1. BiAlO3 (space group Pmc21), electrons: r2SCAN + SOC largest ratio of power factor to scattering time at 300 K 4.9 ×10¹⁰ W/(m K² s), largest ratio of power factor to scattering time at 600 K 14 ×10¹⁰ W/(m K² s), largest ratio of power factor to scattering time at 900 K 24 ×10¹⁰ W/(m K² s)
2. monoclinic K₃Rh(C₂O₄)₂Cl₂·4H₂O (space group No. 12), p-type transport: HSE06 + SOC (remark: The holes are so heavy that they may hop rather than move in bands, which the calculation assumes) largest ratio of power factor to scattering time at 300 K 3.5 ×10¹⁰ W/(m K² s), largest ratio of power factor to scattering time at 600 K 3.6 ×10¹⁰ W/(m K² s), largest ratio of power factor to scattering time at 900 K 4.3 ×10¹⁰ W/(m K² s)
3. monoclinic gallium(III) sulfide (space group No. 8), p-type transport: HSE06 + SOC largest ratio of power factor to scattering time at 300 K 15 ×10¹⁰ W/(m K² s), largest ratio of power factor to scattering time at 600 K 29 ×10¹⁰ W/(m K² s), largest ratio of power factor to scattering time at 900 K 41 ×10¹⁰ W/(m K² s)
4. claudetite II (As2O3) (space group P21/c), holes: r2SCAN + SOC largest ratio of power factor to scattering time at 300 K 5.5 ×10¹⁰ W/(m K² s), largest ratio of power factor to scattering time at 600 K 14 ×10¹⁰ W/(m K² s), largest ratio of power factor to scattering time at 900 K 21 ×10¹⁰ W/(m K² s)
5. monoclinic rhodium diarsenide (space group No. 14), p-type transport: r2SCAN + SOC (remark: The undoped crystal's own electrons and holes change the coefficient by 10 μV/K or more up to 10¹⁹ per cm³ at 600 K and up to 10²⁰ at 900 K, and the second set's often at heavier doping and lower temperature too. Those values hang on the gap, and on giving electrons and holes the same relaxation time. r2SCAN usually makes a gap too narrow. HSE06 gives these bands a gap of 0.68 eV) largest ratio of power factor to scattering time at 300 K 21 ×10¹⁰ W/(m K² s), largest ratio of power factor to scattering time at 600 K 54 ×10¹⁰ W/(m K² s), largest ratio of power factor to scattering time at 900 K 80 ×10¹⁰ W/(m K² s)
6. orthorhombic TaAgK₂S₄ (space group No. 70), p-type transport: HSE06 + SOC largest ratio of power factor to scattering time at 300 K 9.7 ×10¹⁰ W/(m K² s), largest ratio of power factor to scattering time at 600 K 23 ×10¹⁰ W/(m K² s), largest ratio of power factor to scattering time at 900 K 35 ×10¹⁰ W/(m K² s)
7. I-copper tungsten sulfide, p-type transport: HSE06 + SOC (S²σ/τ)_max at T = 300 K subject to abs(S) ≥ 100 μV/K 14 ×10¹⁰ W/(m K² s)
8. trigonal Ba₂H₃Br (space group No. 164), electron carriers: HSE06 + SOC largest ratio of power factor to scattering time at 300 K 14 ×10¹⁰ W/(m K² s), largest ratio of power factor to scattering time at 600 K 45 ×10¹⁰ W/(m K² s), largest ratio of power factor to scattering time at 900 K 83 ×10¹⁰ W/(m K² s)